First-principles data

formula, case, method, remark, thermodynamic threshold energy at 0 K [eV]
gas-phase dissociative ionization e⁻ + CH2(SiMe3)2 → CH2SiMe3⁺ (rearranged) + SiMe3 + 2 e⁻, parent molecule: bis(trimethylsilyl)methane, CCSD(T)//ωB97X-D3(BJ), not checked against measurements, 10.48
the gas-phase dissociative electron attachment e⁻ + TaO(OH) → Ta(OH) + O⁻, -, B2GP-PLYP-D3(BJ)//ωB97X-D3(BJ), not checked against measurements; spin-contaminated, 6.94